When Na3AlF6 (P21/c) (ion: Na, by: vacancy, directions: 3) is calculated with r2SCAN (on a learned potential's structures, which DFT didn't relax again where its forces were small, with any size correction from that potential's own relaxations), the E_m (Na vacancy, 3D) is 0.50 eV.

When cubic sodium chlorate is calculated with r2SCAN (on a learned potential's structures, which DFT didn't relax again where its forces were small, with any size correction from that potential's own relaxations), the E_m (Na vacancy, 3D) is 0.53 eV.